orthorhombic HfAg2BaSe4 (space group I222), (001) surface, 12.7 Å slab by HSE03 -> computed E_g 1.94 eV
tetragonal Cd5SSe4 (space group I-4m2), point defect Ag(Cd) (site 2 of 3), 1 out of 15 by PBEsol (remark: doubtful: it relaxed to a cell whose proportions differ from the given one's by over 8%) -> computed largest E_g near the Fermi energy 0.417 eV, computed electronic gap between occupied and empty levels 0.000 eV
ReTe2, (001) film, about 13 Å thick by LDA -> electronic density of states near the Fermi level (within about 0.2 eV) 0.610 states/eV per atom
Ti4N3 (space group I4/mmm), (100) surface, 10.4 Å film by HISS (remark: doubtful: it includes the strain energy of another functional's geometry) -> γ_surf 1.72 J/m²
trigonal Co3Ru (space group P-3m1), (10-10) surface, 6.7 Å slab by HSEsol -> magnetic moment 1.54 μB per atom
tetragonal Au2Zr (space group I4/mmm), (110) surface, 5.0 Å slab by LDA (remark: doubtful) -> vacuum work function 4.44 eV
orthorhombic AlIn2N2As (space group Imm2), neutral point defect N(As), 30-atom cell, μ_i = μ_i(pure element) by r2SCAN -> defect formation enthalpy ΔH_f -0.12 eV
CrAsSe (space group Pca21), neutral Cr vacancy, 24-atom cell by r2SCAN -> total magnetization of the cell 18 μB, largest single-site spin moment (m_max) 3.084 μB
Eu2OI2 (space group Ibam), P substituting for O, 1 in 6 by PBEsol -> total magnetization of the cell 83 μB, largest single-site spin moment (m_max) 6.657 μB
Ba2SbAs (space group Cm) by vdW-DF-cx -> electronic density of states near the Fermi level (within about 0.4 eV) 0.233 states/eV per atom
BiSbV2O8 (space group I-4) by PET-MAD-S 1.6 (machine-learned potential) -> cell volume per atom 12.3 Å³ per atom
triclinic VCsSSe2 (space group P-1), (010) surface, 6.6 Å slab by r2SCAN (remark: doubtful: the gap is so narrow that the bands may be crossed or inverted) -> computed smallest valence-to-conduction band gap at the same k-point 0.127 eV
perovskite zinc metagermanate (space group Pnma), point defect B(Ge), 1 out of 8 by LDA -> total magnetization of the cell 1 μB, largest single-site spin moment (m_max) 0.505 μB
barium monoxide, thin (10-10)-oriented layer, roughly 8 Å in thickness, outermost Ba sites occupied by Ca by rev-vdW-DF2 -> conduction band minimum below the vacuum level 2.44 eV
tetragonal VRb2F4 (space group I4/mmm), neutral point defect v(Rb), 28-atom simulation cell by DD-PBE0 -> computed electronic gap between occupied and empty levels 1.740 eV, total magnetization of the cell 1 μB, largest single-site spin moment (m_max) 2.412 μB
monoclinic wolframite scandium niobate, point defect Sn(Nb), 1 out of 8 by r2SCAN -> lattice constant a 4.825 Å, unit cell dimension b 5.696 Å, c 5.115 Å, average bond length at the dopant site (6 nearest neighbors) 2.059 Å, volume change per atom 0.663 %
tetragonal Ni4Pd4Rh (space group I4/mmm), (110) surface, 11.2 Å slab by r2SCAN+rVV10 -> electronic density of states near the Fermi level (within about 0.2 eV) 1.003 states/eV per atom, largest single-site spin moment (m_max) 1.084 μB
Fe2Co (space group Fmmm), (001) surface, 17.8 Å film by r2SCAN (remark: doubtful: it includes the strain energy of another functional's geometry) -> γ_surf 2.66 J/m²
cubic InRuBa2O6 (space group Fm-3m), point defect Cl(O), 1 out of 18 by WC (remark: not the ground state) -> computed electronic gap between occupied and empty levels 0.000 eV
orthorhombic cesium tribromide (space group Pnma), point defect Se(Br) (4-fold site), 1 out of 24 by LDA (remark: doubtful) -> computed largest E_g near the Fermi energy 1.317 eV
orthorhombic Al2PdTi3 (space group Cmmm), (100) surface, 3.8 Å slab by r2SCAN -> vacuum work function 3.87 eV
HBiSe2O6 (space group Cc), sheet, 2 layers by rVV10 -> computed E_g 2.98 eV
orthorhombic Mo3Nb2Ta (space group Amm2), (010) surface, 9.6 Å slab by HSE12s -> computed E_g 0.00 eV
orthorhombic IrV2Ti (space group Ama2), (110) surface, 9.8 Å slab by MS0 (remark: doubtful: it includes the strain energy of another functional's geometry) -> γ_surf 3.12 J/m²
orthorhombic Cd2BeO3 (space group Cmc2_1), point defect Zn(Cd), 1 out of 16 by PET-OMAD-S+D3(BJ) (machine-learned potential) -> energy of substitution -0.74 eV
monoclinic Ga3InAs4 (space group Pm), neutral point defect As(In), 32-atom cell, μ_i = μ_i(pure element) by r2SCAN -> defect formation enthalpy ΔH_f 1.97 eV
tetragonal Ga2V3 (space group P4/mbm) by HISS -> electronic density of states near the Fermi level (within about 0.2 eV) 0.355 states/eV per atom
monoclinic Pb7S3SeTe3 (space group Cm), neutral point defect V(Te) (site 1 of 3), 42-atom simulation cell by r2SCAN -> mean radial shift ⟨Δr⟩ of the defect's first neighbours (negative if inward) -0.169 Å, maximum change in position of a host atom 0.376 Å
hR24-WB3 (space group R-3m), V substituting for W, 25% V by LDA -> electronic density of states near the Fermi level (within about 0.4 eV) 0.112 states/eV per atom
Ga3Ta5, thin (100)-oriented layer, roughly 10 Å in thickness, outermost Ga sites occupied by Ge by PBEsol -> vacuum work function 4.50 eV
Pd4Cr, thin (001)-oriented layer, roughly 8 angstroms thick by HSE06 (remark: not the ground state) -> electronic density of states near the Fermi level (within about 0.2 eV) 0.399 states/eV per atom, electron spin polarization in an energy window around E_F 54.80 %, largest single-site spin moment (m_max) 3.733 μB
hexagonal GaScMg (space group P6_3/mmc), (10-10) surface, 16.4 Å slab by r2SCAN -> mean NN distance 2.803 Å, film thickness t from the outermost nuclear positions 15.19 Å, shortest interatomic contact 2.740 Å